Calculations on Ga4AlAsN6 (space group R3) with r2SCAN+rVV10 yield a directionally averaged hole effective mass (harmonic mean) of 1.413 m0.
Calculations on Ba₃SSe₂ (space group Immm, orthorhombic) with vdW-DF-C09 yield a directionally averaged hole effective mass (harmonic mean) of 0.478 m0.
Calculations on C₁₀H₁₆N₂O₂ (space group P1̄, triclinic) (under 1 GPa) with vdW-DF2 (remark: doubtful) yield a directionally averaged hole effective mass (harmonic mean) of 4.780 m0.
With r²SCAN, we obtain for W₂AlInS₈ (tungsten aluminum indium sulfide) (space group C2/m, monoclinic) (C2/m configuration, 100% heteroatomic pairs) a directionally averaged hole effective mass (harmonic mean) of 0.435 m0 and a total-energy difference E − E(ordered Cm) of -1.482 meV/atom.
Calculations on C₆H₉N₃S₂ (space group P2₁, monoclinic) with rVV10 (remark: doubtful) yield a directionally averaged hole effective mass (harmonic mean) of 3.627 m0.
Calculations on Li4LuSc3Te8 (space group C2/m) with GGA-PBEsol yield a directionally averaged hole effective mass (harmonic mean) of 0.230 m0, a VRH shear modulus G of 30.36 GPa, a Hill Young's modulus EH of 75.25 GPa, a Poisson's ratio (Hill) of 0.239 and a longitudinal sound speed in the polycrystalline material of 3.969 km s⁻¹.
Calculations on Ba2SeH2 (space group I4/mmm) (+1.6% uniaxial strain along [100]) with HSE (remark: doubtful: two programs disagree under PBEsol) yield a directionally averaged hole effective mass (harmonic mean) of 1.948 m0.
Calculations on CaHOBr (space group P6₃mc, hexagonal) with GGA-PBEsol yield a directionally averaged hole effective mass (harmonic mean) of 0.962 m0, a VRH shear modulus G of 19.84 GPa, a Hill Young's modulus EH of 51.70 GPa, a second-order elastic constant C11 of 81.05 GPa and a second-order elastic constant C12 of 34.93 GPa.
With PBEsol+D3, we obtain for parawollastonite-type cadmium metasilicate a directionally averaged hole effective mass (harmonic mean) of 3.352 m0.
With GGA-PBEsol, we obtain for silica (SiO₂) (space group P6₃22, hexagonal) a directionally averaged hole effective mass (harmonic mean) of 1.667 m0.
With DFT-LDA, we obtain for C₅Br₈F₄N₂O (space group C2/c, monoclinic) a directionally averaged hole effective mass (harmonic mean) of 2.470 m0.
Calculations on YAuSnS₃ (yttrium gold tin sulfide) (space group Cmcm, orthorhombic) ((001) plane strained biaxially by +0.75%) with GGA-PBEsol yield a directionally averaged hole effective mass (harmonic mean) of 0.340 m0, an E_strained − E_unstrained of 0.591 meV/atom and an avg. in-plane stress (+ = tension) of 0.600 GPa.
With GGA-PBEsol, we obtain for weberite-type La₃TaO₇ a directionally averaged hole effective mass (harmonic mean) of 2.106 m0.
Calculations on K₂CaI₄ (potassium calcium iodide) (space group I4/mmm, tetragonal) with GGA-PBEsol yield a directionally averaged hole effective mass (harmonic mean) of 1.299 m0.
With GLLB-SC, we obtain for C₁₀H₁₄O₄Pt (space group P1̄, triclinic) (under 1.5 GPa) a directionally averaged hole effective mass (harmonic mean) of 2.002 m0.
With WC, we obtain for AgIrS₂ (silver iridium sulfide) (space group P3̄m1, trigonal) (remark: doubtful: the gap is so narrow that the bands may be inverted) a directionally averaged hole effective mass (harmonic mean) of 0.365 m0.
With rVV10, we obtain for arsenic trioxide (As₂O₃) (space group R3m, rhombohedral) ([11̄00] axis strained uniaxially by -2%) (remark: doubtful: it relaxed to a cell whose proportions differ from the given one's by over 8%) a directionally averaged hole effective mass (harmonic mean) of 1.105 m0, an E_strained − E_unstrained of 2.488 meV/atom and a stress along the uniaxial loading direction (positive for tension) of -2.190 GPa.
Calculations on Nb₂Re₂S₇Te (space group Pm, monoclinic) ([010] axis strained by +1.5%, remaining dimensions unchanged) with r2SCAN+D3(BJ) yield a directionally averaged hole effective mass (harmonic mean) of 0.966 m0, an E_strained − E_unstrained of 2.747 meV/atom and a stress along the uniaxial loading direction (positive for tension) of 2.987 GPa.
Calculations on trirutile-type magnesium tantalate ((001) plane strained biaxially by -4.5%) with SCAN+rVV10 yield a directionally averaged hole effective mass (harmonic mean) of 1.735 m0.
Calculations on Ca2TeF2 (space group P-3m1) (-1.5% biaxial strain in the (11-20) plane) with HSE (remark: doubtful) yield a directionally averaged hole effective mass (harmonic mean) of 0.577 m0.
Calculations on W₃S₂Se₂Te₂ (space group P3m1, trigonal) (under 0.5 GPa) with rev-vdW-DF2 yield a directionally averaged hole effective mass (harmonic mean) of 1.064 m0.
With GGA-PBEsol, we obtain for Ge₃Si₃N₈ (space group R3, rhombohedral) (remark: doubtful) a directionally averaged hole effective mass (harmonic mean) of 1.431 m0.
Calculations on C₅H₃IN₂O₂ (space group P1, triclinic) (under 4 GPa) with vdW-DF-cx yield a directionally averaged hole effective mass (harmonic mean) of 1.179 m0.
With rVV10, we obtain for SnBrI (space group Pnma, orthorhombic) ((001) plane strained biaxially by +1%) a directionally averaged hole effective mass (harmonic mean) of 0.553 m0, an E_strained − E_unstrained of 0.539 meV/atom and an avg. in-plane stress (+ = tension) of 0.245 GPa.
With LAK, we obtain for AuInS2 (space group P42/m) (+1% biaxial strain in the (001) plane) (remark: doubtful) a directionally averaged hole effective mass (harmonic mean) of 1.545 m0.
Calculations on Na₂AlBO₄ (space group I4̄, tetragonal) with r²SCAN (remark: doubtful) yield a directionally averaged hole effective mass (harmonic mean) of 2.484 m0.
With r²SCAN, we obtain for Ti₃Si₄C₇ (space group R3m, rhombohedral) ((0001) plane strained biaxially by +0.8%) a directionally averaged hole effective mass (harmonic mean) of 0.743 m0, an E_strained − E_unstrained of 1.947 meV/atom and an avg. in-plane stress (+ = tension) of 3.473 GPa.
Calculations on Tl₄CdHgSi₂S₈ (space group P4̄2m, tetragonal) with DFT-LDA yield a directionally averaged hole effective mass (harmonic mean) of 0.830 m0.
With LAK, we obtain for La₄SeS₃O₄ (space group Cm, monoclinic) (remark: doubtful) a directionally averaged hole effective mass (harmonic mean) of 0.883 m0.
With r2SCAN+rVV10, we obtain for Sr₄Sn₃O₁₀ (strontium tin oxide) (space group I4/mmm, tetragonal) a directionally averaged hole effective mass (harmonic mean) of 1.262 m0.
With PBEsol+D3(BJ), we obtain for carbon dioxide phase III (under 6 GPa) a directionally averaged hole effective mass (harmonic mean) of 2.132 m0.
Calculations on CCl3F3Si (space group C2/m) (at 1 GPa) with DFT-LDA yield a directionally averaged hole effective mass (harmonic mean) of 1.937 m0.